* V2P [Pnma], Mo substituting for V (13-fold site), 1 in 16: rMS-RPBEl (remark: doubtful: it includes the strain energy of another functional's geometry) ΔE_sub 0.7 eV
* tetragonal Ti₂Pd₉Al [P4/mmm], Pb at the Al position (PbAl), 1/4 substitution: DFT-PBEsol ΔE_sub 1.5 eV
* rhombohedral Sc₂Ga₂AlN₅ [R3m], Ti at the Sc position (TiSc) (site 2 of 2), 1/8 substitution: DFT-r2SCAN ΔE_sub 1.2 eV
* hexagonal Ta₄ZnC₂P [P6̄m2], Ge at the C position (GeC), 1/8 substitution: TM (remark: doubtful: it includes the strain energy of another functional's geometry) ΔE_sub 4.1 eV
* cubic VZn₇ [Fm3̄m], Cr at the vanadium position (Cr_V), 1/4 substitution: DFT-HSE06 (remark: doubtful: it includes the strain energy of another functional's geometry) ΔE_sub 0.2 eV
* SnGe6Se3Te4 [Cm], Al substituting for Sn, 1 in 4: optB88-vdW (remark: doubtful: it includes the strain energy of another functional's geometry) ΔE_sub 0.2 eV
* zinc silicate [I-42d], B substitutional on Zn, sublattice concentration 1/12: r2SCAN+D4 (remark: doubtful) ΔE_sub 1.7 eV
* monoclinic Cd₂Zn₂Se₃Te [Cm], Br at the Se position (BrSe) (site 1 of 6), 1/12 substitution: r2SCAN+rVV10 ΔE_sub 1.0 eV
* orthorhombic LaYO3 [Pnma], Ta substituting for Y, 1 in 8: PET-OMat-S (machine-learned potential) ΔE_sub 3.8 eV
* trigonal VPt₄SSe₉ [P3m1], As at the Se position (As_Se) (site 8 of 9), 1/27 substitution: PET-OMat-S (machine-learned potential) (remark: doubtful: it includes the strain energy of another functional's geometry) ΔE_sub 0.4 eV
* CdHg2Zn2S5 [R3m], Bi substituting for Cd, 1 in 4: MS-PBEl (remark: doubtful: it includes the strain energy of another functional's geometry) ΔE_sub 2.3 eV
* 4H-SiC [P6₃mc], Ni at the Si position (NiSi) (site 2 of 2), 1/16 substitution: WC (remark: doubtful: it includes the strain energy of another functional's geometry) ΔE_sub 4.1 eV
* tetragonal BaLaTi₂O₆ [P4/mmm], Y at the Ba position (YBa), 1/4 substitution: r2SCAN+SOC (remark: doubtful: it includes the strain energy of another functional's geometry) ΔE_sub 1.0 eV
* trigonal HgSbAs [P3m1], Si at the Sb position (SiSb), 1/9 substitution: DFT-PBEsol ΔE_sub 0.2 eV
* rhombohedral NaIrPb₂O₆ [R3], In at the Pb position (InPb) (site 1 of 2), 1/6 substitution: PET-MAD-S 1.6 (machine-learned potential) ΔE_sub -1.1 eV
* orthorhombic Sb₂S₃, Pb at the Sb position (PbSb) (3-fold site), 1/16 substitution: rVV10 ΔE_sub 0.2 eV